Computed values

excess Be atom in non-crystalline Ti47N33O20, seeded in the largest open-volume sites and relaxed, site-averaged | RPBE on r2SCAN geometries (remark: not checked against measurements; a learned potential made the glass; the glass settled further at some sites) | E_sol vs. bulk Be 0.00 eV
gaseous S(OH)2, name: dihydroxosulfur | binary-encounter-Bethe (BEB) theory on G0W0 levels//ωB97X-D3(BJ) (remark: not checked against measurements) | total EI cross section (10 eV) 0.0932 Å² | total EI cross section (12 eV) 0.410 Å² | total EI cross section (15 eV) 1.10 Å² | total EI cross section (20 eV) 2.55 Å² | total EI cross section (30 eV) 4.82 Å² | total EI cross section (50 eV) 6.88 Å²
initially bare TiN(100), then modified (added O: 8.4 per nm²), recoil ejection of TiO from the surface, kick along the outward normal to the group TiO as a whole with ligands that it shared with its neighbours, which has 1 Ti-N, 3 Ti-O and 1 O-Ti bonds to the surface and whose Ti lies 0.25 Å below the highest atom, 0.71 nm² cell at 0 K, one trajectory after a recoil of 16.47 eV | r2SCAN molecular dynamics | normal translational energy of TiO at t = 79.26 fs 2.12 eV | normal translational energy of TiO at t = 100.94 fs 1.48 eV | normal translational energy of TiO at t = 126.43 fs 1.08 eV
bare Mo(110), C atom (bonded to H, 2 C and Co, and to Mo of the surface; one of 2 alike) of intact adsorbed CoCp2, coverage 0.89 per nm² | RPBE ΔSCF on r2SCAN+rVV10 geometries (remark: its lab check passed, but had no case like this; partly dissociated, with a bond stretched by over 18%) | C 1s core-level binding energy (CLBE, Fermi-level reference, aligned to one measured peak) 284.29 eV
bulk Ge (Fd-3m) containing Mn_Ge defects at a site fraction of 1.56% (6.8×10²⁰ cm⁻³), periodic neutral impurities, r2SCAN lattice of the undoped host, spin-orbit coupling neglected, conduction band minimum taken at the L point | HSE06 on r2SCAN geometries (remark: not checked against measurements; unreliable, as the coarse k-mesh may polarize the carriers falsely; its carriers are neither clearly free nor bound) | supercell magnetic moment per dopant atom 3 μ_B | μ(Mn) 4.05 μ_B | magnetic moment on the ligands of Mn -0.48 μ_B
amorphous GaZnO_x (Ga/Zn = 5/1), Ga atom (bonded to 5 O; 3.08 Å from the defect) at interstitial H (charge -1; as H on metal; nearest metals Zn at 1.7 Å, Ga at 1.7 Å, Zn at 2.8 Å, Ga at 3.1 Å and Ga at 3.1 Å) | HSE06 on r2SCAN geometries (remark: such values missed their lab check; a learned potential made the glass; usually not the lowest form at this charge) | C_Q (e²qQ/h) of ⁷¹Ga -18.3 MHz
GaN, Cd–Ga complex (Cd_Ga–Ga_i), lowest-energy configuration for each charge state | DD-r2SCAN (remark: not checked against measurements) | Ω_rel at q = 0 25.2 Å^3 | biaxial strain coefficient of the formation energy, (001) plane, tensile strain positive, charge state q = 0 -272 meV/% | rate of change of the formation energy with uniaxial-stress tensile strain along [100], q = 0, lowest value over orientations -127 meV/% | maximum ∂E_form/∂ε over orientations, uniaxial tension along [100] with lateral relaxation, charge state 0 -74 meV/%
gas-phase reaction Hf(OH)2Cl2 + H2O → Hf(OH)3Cl + HCl | PBE0-D3(BJ)//ωB97X-D3(BJ) (remark: the same calculation in ωB97M-V missed its lab check on activation energies; the saddle lies below the separated products) | activation enthalpy ΔH‡ at 298 K for the singlet pathway from isolated reactants 17.9 kJ/mol
interstitial H in amorphous SnO2, 156-atom sample no. 4, Fermi level at the conduction band minimum, against ½H2 | DFT-r2SCAN (remark: a learned potential made the glass; not checked against measurements; includes a lasting rearrangement of the glass) | formation energy E_f at the most favorable site for OH with two neighboring trapped electrons at charge -1 -0.62 eV
Ni(CH2CHCH2)2* decomposition to Ni(CH2CHCH2)(CH2CHCH)* + H* over Al/Ni-terminated NiAl(110) with 22.4 atoms/nm² of predeposited nickel, 0.94 nm² surface supercell | harmonic transition-state theory on optB88-vdW//rev-vdW-DF2 (remark: the same calculation in rev-vdW-DF2 missed its lab check on clean surfaces' barriers; the surface itself rearranges; may be too fast, as any rise to the separated fragments isn't counted) | log10 of the fraction of gas-phase collisions with the surface that lead to reaction at 300 °C 0.0
gaseous Te(OiPr)2, name: diisopropoxotellurium | ωB97M-V//ωB97X-D3(BJ) (remark: not checked against measurements) | vertical ionization energy 8.02 eV | AIE 7.62 eV | EA_ad 1.17 eV | vertical electron detachment energy of the anion 2.87 eV
Ti(CH3CH(CH2)O)(CH3CH(CH3)O) adsorbed on Si/Ti-terminated Ti5Si3(0001) | rev-vdW-DF2 (remark: the program warned about an electronic state) | d(Ti_ads–Si_surf), shortest 2.56 Å | shortest Ti(adsorbate)–Ti(surface) bond length 2.61 Å | d(C_ads–Ti_surf), shortest 2.38 Å | d(H_ads–Ti_surf), shortest 2.05 Å | d(O_ads–Ti_surf), shortest 2.04 Å | longest C–C bond in the adsorbed species 1.57 Å
reaction Mo(CH3C(CH2)(CH3)N)((CH3)3CN)* → Mo((CH3)3CN)* + CH3C(CH2)(CH3)N* on Si-terminated Mo5Si3(110) | harmonic transition-state theory on optB88-vdW//rev-vdW-DF2 (remark: the same calculation in rev-vdW-DF2 missed its lab check on barriers) | log10 kf(200 °C) in s⁻¹ 1.4 | log10 kf(300 °C) in s⁻¹ 3.5 | log10 kf(400 °C) in s⁻¹ 4.9 | lg(k_rev/s⁻¹) at 300 °C, site-normalised, unit coverages 7.1
hexagonal La2O3 (P-3m1), B migration by the interstitial mechanism, path: the lowest for long-range travel within one plane, charge -1 | DFT-r2SCAN (remark: a change of spin could lower the barrier; a rival form or path lies close; the supercell may bias an open shell's anisotropy; not checked against measurements) | lowest principal value of the elastic dipole difference, saddle point minus orientation-averaged ground state (positive = expansive) -13.0 eV | intermediate principal value of the saddle-point elastic dipole tensor relative to the orientation-averaged ground state (positive = expansive) -8.5 eV | largest eigenvalue of ΔPij = Pij(saddle) − ⟨Pij(ground state)⟩ averaged over orientations (positive for lattice expansion) -3.5 eV
Co(iPr-dad)2 adsorbed on Si-terminated CoSi2(111) precovered with 2.0 N(CH3)2 per nm², 1.49 nm² cell, iPr-dad: 1,4-diisopropyl-1,4-diazabutadiene | r2SCAN+rVV10//rev-vdW-DF2 (remark: the same calculation in rev-vdW-DF2 missed its lab check on clean surfaces) | E_ads (negative if bound) -1.23 eV | coverage-induced change in adsorption energy from the clean surface (positive if weaker) 0.22 eV
aqueous conversion of [CeF3(OH)(H2O)2]⁻ (roughly octahedral, doublet) to [CeF3(OH)(H2O)]⁻ (trigonal bipyramidal, doublet), stoichiometry completed with H₂O(l) | r2SCAN-D4/SMD//B3LYP-D4 with no outer waters (remark: not checked against measurements; Ce's f orbital was held fixed, which can move it by several kJ/mol) | standard Gibbs free energy change at 25 °C -1.1 kJ/mol
the aqueous cleavage of the Si-Si bond of SiH2-Si on an edge of a ten-atom cage cut from silicon and capped with H, as on a (100) face (a cluster model of silicon) by HF with H3O⁺, 3 further explicit waters, etchant at 1 mol/L, its parts already together, direct path with no adduct | ωB97M-V/SMD//B3LYP-D4 (remark: this method missed its lab check) | free energy of the pre-reaction complex with respect to the isolated reactants at 25 °C 29.6 kJ/mol | free energy of activation (ΔG‡) measured from the separate reactants for Si-Si bond rupture accompanied by Si-F bond formation and 4 hydrogen transfers at 25 °C 129.0 kJ/mol | Gibbs free energy of the product complex relative to the separated reactants at 25 °C -34.1 kJ/mol
zinc-blende GaAs (F-43m), Mo on Ga's site, net spin 1 μB at charge 0 and 0 μB at charge -1 | HISS (remark: the spin is unsure; such values missed their lab check) | lattice relaxation energy in charge state 0, starting from the relaxed structure of charge state -1 0.07 eV | S (q = 0, from the q = -1 geometry) 3.1 | ħω_eff, charge state q = 0, along the 0/-1 configuration coordinate 21 meV | lattice relaxation energy in charge state -1, starting from the relaxed structure of charge state 0 0.07 eV | S (q = -1, from the q = 0 geometry) 3.1 | ħω_eff, charge state q = -1, along the 0/-1 configuration coordinate 21 meV
thermal ALD of Cu on Cu(111) from Cu(acac)2, then AlH3(N(CH3)3), doses: 10 Pa for 2 s then 100 Pa for 10 s, with 5 s purges, acac: acetylacetonate | a mean-field microkinetic model on rev-vdW-DF2 (worse than guessing on published processes) (remark: this model missed its lab check; the precursor already loosens a ligand as it lands; the model has no sink for the precursor's carbon, so any that stays limits growth; the cycles deposit an excess of the co-reactant's metal, off the film's composition, with solid CuAl favoured; the co-reactant alone keeps depositing its own metal) | net Cu growth per cycle at 100 °C 2.8 atoms/nm² | net Cu growth per cycle at 200 °C 5.2 atoms/nm²
amorphous In-Zn oxide (In:Zn = 1:2), Zn atom (bonded to 4 O; 3.56 Å from the defect) at an O vacancy (charge +2; the missing O was bonded to 1 In and 3 Zn; nearest metals Zn at 2.3 Å, In at 2.4 Å, Zn at 2.8 Å, Zn at 2.9 Å and Zn at 3.0 Å) | LAK on r2SCAN geometries (remark: such values missed their lab check; a learned potential made the glass; the sign means little, as η is near 1) | zinc-67 quadrupolar coupling C_Q 21.2 MHz
Cu in place of Ni at the Pnma-NiSi(010)/TaN(0001) coincidence interface, the latter Ta-terminated and WC-type, solute substitution for Ni at a distance of 1.3 Å from the interface plane, one solute per 1.42 nm², 5:19 surface-cell coincidence, 7.4° rotation, strain on TaN 3.5% and -3% | DFT-r2SCAN (remark: not checked against measurements; an idealized interface, with no sites tried inside the TaN) | bulk-to-segregation-site energy difference for the solute, substitutional in bulk NiSi as reference (negative = exothermic segregation) -0.43 eV
4H-SiC(11-20) with 3.7 H per nm² adsorbed onto the initially bare surface, surface unit cell of 1.07 nm² | HSE06//r2SCAN+rVV10 (remark: r2SCAN+rVV10 missed its lab check on level shifts) | highest occupied state of the slab's upper half relative to the vacuum level -5.70 eV | lowest unoccupied eigenvalue of the upper half of the slab, aligned to the vacuum level -3.70 eV
tetragonal (P42/nmc) Hf0.5Zr0.5O2 with Tb on 18.8% of the cation sites and compensating vacancies on 4.69% of the O sites, stress-free, one quasi-random Hf13Zr13Tb6O61 cell | DFT-HSE06 (remark: not checked against measurements; the tetragonal cell is distorted, and is tetragonal only on average; nearer to cubic than to tetragonal; 4f levels left out) | theoretical electronic band gap (counting any defect levels) 5.60 eV
CNH2* → CNH* + H* on Al/Cu-terminated θ-CuAl2(101) | rev-vdW-DF2 | N-H bond length in the transition state (breaking bond) 1.61 Å | imaginary frequency of the transition state (magnitude, rigid slab) 1074 1/cm | net Bader charge on the adsorbate in the activated complex -2.56 e | zero-point energy correction to the forward activation energy -0.22 eV
an adatom of Pd on free-standing monolayer GaS | DFT-HSE06 (remark: the same atoms are lower as another defect; an unsure charge correction; such values missed their lab check) | (−/2−) charge transition level above the VBM 3.44 eV | (−/2−) charge transition level below the CBM -0.20 eV | (-1/-2) charge transition level relative to the vacuum level -3.33 eV
product complex of the gas-phase ligand exchange TiCpCl3 + Zn(C2H5)2 → Ti(C2H5)CpCl2 + Zn(C2H5)Cl, singlet state | PW6B95-D3(BJ)//ωB97X-D3(BJ) (remark: not checked against measurements) | ΔH(298 K) relative to separated reactants -58.6 kJ/mol
Ge, Bi–F complex (Bi_Ge–F_i), lowest-energy configuration for each charge state | DFT-HSE06 | ΔE^f (q = 0, hydrostatic, ΔV/V0 = -1.5%) 166 meV | ΔE^f (q = 0, hydrostatic, ΔV/V0 = +1.5%) -160 meV | E_f(ε) − E_f(0) for charge state q = 0, biaxial strain ε = -2% in the (001) plane, most favorable orientation 290 meV | E_f(ε) − E_f(0) for charge state q = 0, biaxial strain ε = +2% in the (001) plane, most favorable orientation -277 meV | formation enthalpy change of the defect in charge state 0 with uniaxial loading along [110] to -1% strain, preferred orientation 64 meV | formation enthalpy change of the defect in charge state 0 with uniaxial loading along [110] to +1% strain, preferred orientation -74 meV
extra Co atom in methyl-doped organosilicate glass (SiCOH) at one CH3 to three Si, net charge 0, mean of the cells | DD-PBE0 on r2SCAN geometries (remark: not checked against measurements; the glass is a bond-switching model; an electronic state is unsure) | Em (10 Å, from lowest-energy site) 1.94 eV
ordered Ga0.875Al0.125As (F-43m), As-site Bi, site 16e of an ordered alloy, 4 Ga neighbours, ⟨d⟩ = 2.46 Å | r2SCAN with HSE06 band edges | single stable charge state of the dopant 0.00 e
Ru(10-10) + 1.1 O nm⁻² (terrace), etch step *RuO2 + *O → RuO3(g) (the Ru is an adatom, and takes O from the terrace), surface unit cell of 0.92 nm² | r2SCAN+rVV10 (remark: its electronic state is in doubt; r2SCAN+rVV10's magnetism here may be an artefact; the saddle may be that of another motion) | interatomic Ru-O distance in the activated complex (bond made by the reaction) 3.01 Å | length of the shortest of 3 scissile Ru-O bonds in the transition-state geometry 1.84 Å | Ru–O separation at the saddle point (longest of 3 bonds broken in the reaction) 4.13 Å | lower bound on the imaginary-mode wavenumber of the transition state 114 1/cm
(10-10) surface of β-Si3N4 terminated by NH2 (4.5 nm⁻²) and NH (4.5 nm⁻²), etch step (*N)SiF3 + HF(g) + H2O(g) → *NH + H2O(g) + SiF4(g) (HF breaking the last Si-N back bond, with H2O as the proton's relay; once the site has reacted with 2 HF; the site also has a dative bond to *NH2), 1.32 nm² supercell | HSE06-D3(BJ)//r2SCAN+rVV10 (remark: r2SCAN+rVV10 missed its lab check on barriers) | ΔE‡ relative to the adsorbed reactants 1.19 eV | ΔE‡ measured from the separated reactants -0.25 eV | Ea,rev (from adsorbed products) 1.50 eV | ΔE_overall (maximum of later-state minus earlier-state energy, incl. desorption) 1.51 eV
bare monoclinic-phase ZrO2 (-111) substrate, C atom (bonded to 3 H and N; C-N 1.46 Å; one of 7 alike) of intact adsorbed Ti(NMe2)4, adsorbed at an areal density of 0.75/nm² | PBEsol ΔSCF on r2SCAN+rVV10 geometries (remark: its lab check passed, but had no case like this) | C 1s binding energy (referenced to the vacuum level of the adsorbate-free surface, calibrated to one measured line) 290.27 eV